Calculated properties

V2Ti2Si3Ge (Fmm2, orthorhombic) / PET-OMat-S (machine-learned potential) / shear modulus (Hill average) 59.90 GPa / Young's modulus (Hill average) 157.5 GPa / highest zone-centre vibration of the computed cell 414.7 cm⁻¹ / energy of mixing from TiVGe2 and TiVSi2 in the Pmm2 structure 9.373 meV/atom / Poisson's ratio (Hill average) 0.315 / longitudinal speed of sound in a polycrystal 6.587 km/s
ZnMg5O6 (P31m, trigonal) / optB88-vdW / energy of mixing from ZnO and MgO in the P63mc structure -7.456 meV/atom
NaLiTaNbO6 (C2), neutral Cu interstitial, 30-atom cell, from the pure elements / SevenNet-l3i5 (machine-learned potential) / defect formation energy 2.09 eV
AlInAsSb (R3m, rhombohedral), (11-20) facet, 7.8 Å thick film / DFT (LDA) / density of states within about 0.2 eV of the Fermi level 0.274 states/eV per atom
D03-ordered triiron aluminide, neutral Al monovacancy, in the aluminum-rich limit, using a cell of 32 atoms / MACE-MPA-0 (machine-learned potential) / defect formation energy 2.80 eV
α-SnO (P4/nmm), sheet, 1 layer / r2SCAN+D3(BJ) / mean distance to the nearest neighbour 2.222 Å / height between the outermost atoms 2.360 Å / lattice constant a 3.767 Å
β-Sn3N4 (P63/m), (0001) surface, 3.5 Å film / LAK (remark: doubtful: it includes the strain energy of another functional's geometry) / surface energy 1.02 J/m2
Bi4Te5S, two-dimensional (2D) nanosheet / DFT (PBE) (remark: doubtful) / ionization energy 5.39 eV
Pd2Co3 (I4/mmm, tetragonal), (110) facet, 3.7 Å thick film / MACE-MPA-0 (machine-learned potential) / surface energy 1.77 J/m2
simple cubic germanium (Pm-3m, cubic), substitutional Si impurity, 1 out of 32 / DFT (PBE) / density of states within about 0.4 eV of the Fermi level 0.478 states/eV per atom
NiCoGeSi (Pmm2, orthorhombic), (110) facet, 8.9 Å thick film / DFT (PBEsol) / density of states within about 0.2 eV of the Fermi level 0.650 states/eV per atom
Li2GaAlO4 (C2/m), (010) surface, 4.3 Å film / DFT (PBEsol) / surface energy 1.99 J/m2